Computed values

compound	space group	case	theory	remark	result
amorphous oxide of In and Ga in the atomic ratio 1:2	-	O atom (neighbours Ga at 1.82 Å (which has 4 O), Ga at 1.85 Å (4 O), In at 2.16 Å (6 O); 3.89 Å from the defect) at an O vacancy (charge +2; the missing O was bonded to 1 In and 2 Ga; nearest metals Ga at 2.1 Å, Ga at 2.2 Å, In at 2.9 Å, In at 3.3 Å and Ga at 3.4 Å)	LAK ΔSCF on r2SCAN geometries	not checked against measurements; a learned potential made the glass; without the cell's charged background, about 0.2 eV higher per unit of positive charge	O 1s core-level shift (CLS) from the mean O binding energy in the pristine film 0.54 eV
•N≡Si2Ga dangling bond with an added F, near the interface of Si3N4 on polar-face Al0.25Ga0.75N	-	interface 1, a-Si3N4 on the metal face of Al0.25Ga0.75N(0001), 1.3 Å into the Si3N4	r2SCAN meta-GGA	one site in one model; a lower structure may be missing; the passivant doesn't stay bonded at the defect; the defect moves or rebonds away from this site; the same calculation in HSE06 missed its lab check	-1/-2 trap level above the Al0.25Ga0.75N valence band edge 1.16 eV
SiMe3(NHSiMe3) adsorbed on chlorinated monoclinic HfO2(-111), with 2.3 terminal Cl and 6.9 bridging Cl per nm²	-	associative (non-dissociative) adsorption at 0.76 nm⁻²	r2SCAN+rVV10	not checked against measurements	energy of adsorption, negative when adsorption is favorable -0.57 eV
amorphous oxide of In and Ga in the atomic ratio 1:5	-	Ga atom (bonded to 5 O; 3.72 Å from the defect) at interstitial H (charge -1; as a hydroxyl; nearest metals Ga at 2.2 Å, Ga at 2.4 Å, In at 2.7 Å, In at 3.0 Å and Ga at 3.2 Å)	LAK on r2SCAN geometries	such values missed their lab check; a learned potential made the glass; metals trap two of the electrons, and in HSE06 such forms are almost never as stable as charge +1; includes a lasting rearrangement of the glass	quadrupole interaction constant C_Q of the ⁷¹Ga nucleus 9.8 MHz
cyclic CCCHCHCH adsorbed on Al-terminated Ni2Al3(10-11)	-	-	r2SCAN+rVV10//rev-vdW-DF2	the same calculation in rev-vdW-DF2 missed its lab check	formation energy ΔE_f with respect to gaseous CH4 and H2 5.46 eV
amorphous oxide of In and Zn in the atomic ratio 2:1	-	In atom (bonded to 5 O; 2.57 Å from the defect) at an O vacancy holding one H (charge +1; as H on metal; the missing O was bonded to 2 In and 1 Zn; nearest metals Zn at 1.8 Å, In at 2.1 Å, In at 2.6 Å, In at 3.7 Å and Zn at 3.8 Å)	r2SCAN meta-GGA	not checked against measurements; a learned potential made the glass; includes a lasting rearrangement of the glass; without the cell's charged background, about 0.2 eV higher per unit of positive charge; with the core hole its sign may differ	In 1s binding energy shift without final-state effects, relative to the In average in the defect-free film 0.42 eV; initial-state contribution to the In 1s binding energy shift, referenced to the same atom with no defect present 0.48 eV
extra Ir atom in amorphous sp²-bonded BN	-	net charge 0, mean of per-cell minimum-energy sites	r2SCAN+rVV10 on r2SCAN geometries	not checked against measurements; the glass is a bond-switching model; the guest binds to a flaw of the glass in some cells; the glass settled further in some cells	E_sol vs. bulk Ir 2.35 eV; dissolution energy with respect to a free Ir atom -5.22 eV
wurtzite GaN	P63mc	Mn on Ga's site next to a vacancy of Ga, charge 0, spin 5/2, about Cs symmetry, nucleus: Ga with 4 N at 1.93 to 1.95 Å, 3.16 Å from the atom with the most spin, mean of 2 alike	r2SCAN on HSE06 geometries	may be spin-contaminated	⁶⁹Ga quadrupole coupling constant 13.5 MHz; spin-up minus spin-down electron count in the atom's Voronoi cell 0.017 electrons
a layer of atomic H on the Mo(100) surface	-	15.1 H atoms/nm²	rev-vdW-DF2	this method missed its lab check on pure metals	average adsorption energy per H atom with respect to ½ H2(g), negative for exothermic adsorption -0.62 eV
zirconium disilicide	Cmcm	Al_Si, most stable of the symmetry-inequivalent sites	r2SCAN meta-GGA	-	q_Bader(Al) 0.90 e; Al site moment, m(Al) 0 μB; relaxation volume ΔV_rel 2.1 Å³; shortest Al-Si interatomic distance 2.62 Å; shortest Al-Zr interatomic distance 2.87 Å
reaction Hf(N(CH3)2)Cp(NH)* → Hf(N(CH3)2)(Cp)* + NH* on Hf/N-terminated HfN(100)	-	-	RPBE//rev-vdW-DF2	this method puts whole depositions too far uphill	reaction energy at infinite separation of the adsorbed species 1.49 eV
amorphous oxide of Ga and Zn in the atomic ratio 2:1	-	Ga atom (bonded to 4 O at 1.88 to 1.94 Å), pristine, quenched model 3	r2SCAN meta-GGA	such values missed their lab check; a learned potential made the glass	quadrupole interaction constant C_Q of the ⁷¹Ga nucleus 21.0 MHz; EFG tensor asymmetry 0.80
the aqueous conversion of [Ba(C3H2O4)(OH)(H2O)5]⁻ (distorted capped trigonal prismatic, singlet, ligand bound by 1 carboxyl O) to [Ba(C3H2O4)(OH)(H2O)4]⁻ (capped octahedral, singlet, ligand bound by 2 carboxyl O)	-	balanced by liquid water; ligand, in any protonation state: malonate	r2SCAN-D4/SMD//B3LYP-D4 with no outer waters	not checked against measurements	standard ΔG at 25 °C -6.2 kJ/mol
substitutional Ge at the Σ5(310)[001] symmetric tilt grain boundary in fcc Cu	-	0.20 nm² of boundary per Ge atom, tensile test along the boundary normal at T = 0 K, in-plane lattice constants held fixed, 40-site bicrystal, shortest in-plane dimension 3.6 Å, boundary separation 12 Å	RPBE	not checked against measurements; usually a few % past an instability	theoretical tensile strength (peak normal stress) 10.3 GPa
an O vacancy near the interface of amorphous SiO2 on monolayer MoS2	-	3.2 Å into the amorphous SiO2 from interface 1, total charge +1, reaction: Si-H-Si → Si-Si + H on a nearby anion	r2SCAN+rVV10	one path at one site in one model; not checked against measurements	forward barrier height 2.21 eV
AlN(10-10) passivated with one NH2 group on every outermost Al and one H atom on every outermost N	-	band of the Al-N stretch of NH2 bonded to Al (mixed with the motion of the slab's own bonds; rock of NH2 bonded to Al; 5 modes per cell) at the reacting site after the step N-H* + HfCl4 → N-HfCl3* + HCl, slab model with a cell area of 0.9 nm²	r2SCAN+rVV10	noisy force constants; the product may have lower forms	lower end of the band's harmonic frequency range 720 1/cm; upper end of the band's harmonic frequency range 770 1/cm; ω_harm for an E-field along the surface normal 762 1/cm; ν̃_harm for in-plane polarised light 744 1/cm
amorphous In-Ga oxide (In:Ga = 2:1)	-	In atom (bonded to 6 O and 1 H; to 6 O without the defect; 2.27 Å from the defect) at interstitial H (charge -1; as H on metal; nearest metals In at 1.8 Å, In at 2.3 Å, Ga at 2.5 Å, In at 3.2 Å and Ga at 3.5 Å)	r2SCAN meta-GGA	not checked against measurements; a learned potential made the glass; usually not the lowest form at this charge; without the cell's charged background, about 0.2 eV higher per unit of positive charge; with the core hole its sign may differ	In 1s binding energy shift without final-state effects, relative to the In average in the defect-free film 0.02 eV; initial-state contribution to the In 1s binding energy shift, referenced to the same atom with no defect present 0.01 eV
amorphous In-Zn oxide (In:Zn = 1:3)	-	O atom (neighbours Zn at 2.00 Å (which has 4 O), Zn at 2.00 Å (4 O), Zn at 2.09 Å (4 O), In at 2.16 Å (5 O); 3.21 Å from the defect) at an O vacancy (charge 0; the missing O was bonded to 2 In and 2 Zn; nearest metals In at 1.5 Å, In at 2.0 Å, Zn at 2.5 Å, Zn at 2.9 Å and Zn at 3.0 Å)	HSE06 on r2SCAN geometries	such values missed their lab check; a learned potential made the glass; includes a lasting rearrangement of the glass	oxygen-17 quadrupolar coupling C_Q 2.77 MHz; EFG tensor asymmetry 0.15
bare Ru(0001) surface	-	O atom (bonded to C, and to Ru of the surface; accepting an H bond from O) of intact adsorbed 2,2,6,6-tetramethyl-3,5-heptanedione (enol), θ = 0.63 nm⁻²	RPBE ΔSCF on r2SCAN+rVV10 geometries	not checked against measurements	core-level O 1s binding-energy shift (relative to O bonded to C in gaseous Hthd, after adding the adsorbate-free surface's work function) -1.43 eV
HfZrO4	Pc	Sc on Hf's site next to Y on Hf's site, polar orthorhombic phase, Hf and Zr in alternate (001) planes, charge -1, spin 1/2, about C1 symmetry, nucleus: Hf with 7 O at 2.08 to 2.23 Å, 3.58 Å from the atom with the most spin	HSE06 hybrid DFT	this charge is never the stable one; the isotropic part lacks core polarization	A_iso(¹⁷⁷Hf) -12.8 MHz; axial part (A∥ − A_iso)/2 of the ¹⁷⁷Hf hyperfine tensor -0.29 MHz
amorphous SiO2 with 4.1 OH per nm²	-	band of the Hf-O stretch of O bonded to C and Hf (mixed with the O-C stretch of CH3 bonded to O; one mode per cell) at the reacting site after the step O-H* + O-Hf(OMe)3* → (O)2Hf(OMe)2* + MeOH (earlier: Hf(OMe)4 monomer binds at O-H and loses OMe as MeOH), 1.5 nm² cell	r2SCAN+rVV10	not checked against measurements; one small patch, and a learned potential made the glass; the product may have lower forms	infrared intensity I_⊥ (per cell, field perpendicular to the surface plane) 46 km/mol
CpH* on Ir(100)	-	-	detailed balance with unit sticking on rev-vdW-DF2	this method missed its lab check on binding energies	log₁₀ of the desorption rate coefficient in s⁻¹ at 200 °C -13.4; log₁₀ of the desorption rate coefficient in s⁻¹ at 300 °C -7.8; log₁₀ of the desorption rate coefficient in s⁻¹ at 400 °C -3.9
β-Ga2O3	C2/m	Ti on Ga's site next to interstitial H, charge +1, at a 6-fold site of Ga, C1 symmetry	HSE06 at r2SCAN's lattice	-	hydrogen–oxygen bond distance in the defect center 0.978 Å; H···O distance from the defect H atom to the nearest acceptor it points toward 1.903 Å
IGZO	R3m	As_i, ordered model, q = +3, n_def = 1×10²⁰ cm⁻³, without phonon-carrier scattering	PBEsol (partly with r2SCAN force constants) + T-matrix and Boltzmann transport	the same calculation in r2SCAN missed its lab check on dopants that give free carriers; the defect's scattering is probably a little low; the real, disordered material conducts heat much less well; rough, as an atom is too loosely held to be harmonic	κ_lat perpendicular to c at 300 K 13.5 W/m·K; phonon thermal conductivity parallel to the c-axis at T = 300 K 8.89 W/m·K
m-ZrO2(-111) surface without adsorbates	-	band of the umbrella of CH3 bonded to N (mixed with the antisymmetric deformation of CH3 bonded to N; antisymmetric deformation of CH3 bonded to Si; 2 modes per cell) at the reacting site after the step SiMe3(NMe2) → SiMe3* + NMe2*, slab model with a cell area of 1.3 nm²	DFT (PBEsol)	such values missed their lab check in r2SCAN+rVV10; the product may have lower forms	intensity-weighted mean harmonic frequency 1363 1/cm
bare Al2O3(0001) in the α phase	-	one impact of a neutral 25 eV Ar atom, incident along the normal, aimed at a point 0.1 Å from the highest Al atom, on a line that passes 0.10 Å from Al at the top and 1.61 Å from O 0.1 Å below the top, slab at 0 K, at the moment of the greatest force on the projectile	r2SCAN+rVV10 on r2SCAN geometries	not checked against measurements; one trajectory, not a mean	E_pot relative to the resting slab plus the isolated projectile 12.38 eV
amorphous In-Ga-Zn oxide (In:Ga:Zn = 4:1:1)	-	In atom (with a share of the trapped electrons; neighbours O at 2.08, 2.18, 2.21 and 2.23 Å; nearest metal In at 2.99 Å; 1.88 Å from the defect) at an O vacancy with one H 4.0 Å away (charge -1; as H on metal; the missing O was bonded to 4 In; the metals nearest to the vacant site are In at 1.7 Å, In at 1.9 Å, In at 2.0 Å, Zn at 3.7 Å and Ga at 3.8 Å)	LAK on r2SCAN geometries	such values missed their lab check, which had only other elements; a learned potential made the glass; metals trap two of the electrons, and in HSE06 such forms are almost never as stable as charge +1; the sign means little, as η is near 1	C_Q(¹¹⁵In) -193 MHz; EFG tensor asymmetry 0.96
amorphous In-Ga-Zn-O (In:Ga:Zn = 2:3:1)	-	O atom (bonded to 1 In and 1 Ga; 2.59 Å from the defect) at an O vacancy with one H 2.5 Å away (charge -1; as H on metal; the missing O was bonded to 2 Ga and 1 Zn; the metals nearest to the vacant site are Ga at 1.4 Å, Zn at 1.6 Å, Ga at 2.9 Å, Ga at 3.4 Å and Zn at 3.4 Å)	LAK on r2SCAN geometries	such values missed their lab check; a learned potential made the glass; metals trap two of the electrons, and in HSE06 such forms are almost never as stable as charge +1	oxygen-17 quadrupolar coupling C_Q -6.00 MHz
Si(110) with a full monolayer of H, one bound to each top Si atom	-	F atom (bonded to Si of the surface; one of 3 alike) of reacted ClF3 (split into Cl (on Si) and 3 × F (on Si)), θ = 0.80 nm⁻²	r2SCAN ΔSCF on r2SCAN+rVV10 geometries	not checked against measurements; other products may be lower	F 1s BE shift from the 3-atom average of F bonded to Cl in gas-phase ClF3 -1.93 eV; initial-state effect on the fluorine 1s binding-energy shift with respect to F bound to Cl in gas-phase ClF3, an average over 3 such atoms -1.27 eV; fluorine 1s shift, final-state (screening) part, relative to F bonded to Cl in gaseous ClF3, averaged over 3 such atoms -0.66 eV
the gas-phase oxidative addition Mo(EtCp)2 + HCl → MoH(EtCp)2Cl	-	-	ωB97X-D3(BJ)	-	standard entropy of activation at 298 K (p° = 1 bar) on the triplet surface with respect to infinitely separated reactants -146.7 J/(mol K); zero-point vibrational energy (ZPVE) contribution to the enthalpy of activation from the isolated reactants on the triplet surface 4.0 kJ/mol
In on Si's site with added H near the interface of pseudomorphic Si0.75Ge0.25 on Si(001)	-	z = 3.4 Å into Si, with z = 0 at interface 1	HSE06 hybrid DFT	one site in one model; the passivant doesn't stay bonded at the defect; not checked against measurements	energy required to remove the H atom to a free neutral atom at fixed defect charge -1 0.35 eV
RhCl3(ads) → RhCl2(ads) + Cl(ads) on Rh(111) at a NH precoverage of 7.9 nm⁻²	-	periodic surface cell of 1.01 square nanometres	harmonic transition-state theory on RPBE//rev-vdW-DF2	the layer rearranges into a higher form than its reference, and a lower one may exist; may be too fast, as any rise to the separated fragments isn't counted	log10 of the forward rate constant in s⁻¹ at 200 °C 8.6; log10 of the forward rate constant in s⁻¹ at 300 °C 9.4; log10 of the forward rate constant in s⁻¹ at 400 °C 10.0; log10 of the reactive sticking probability at 300 °C, assuming no blocking by the layer 0.0